Calculated properties

Experimentally, undoped TiO2 (anatase, I41/amd) has a band gap of 3.3 eV (approximate value). We ran DD-RSH-CAM on P substituting for Ti in anatase TiO2 (I41/amd) (1 in 10) (remark: doubtful: the moment doesn't fit the electron count, so bands are partly filled on this k-mesh) and found that its theoretical widest gap near the Fermi level is 3.658 eV, its theoretical gap between filled and empty levels is 0.000 eV, its net spin moment of the cell is 0.750 μB and its largest spin moment on one atom is 0.246 μB.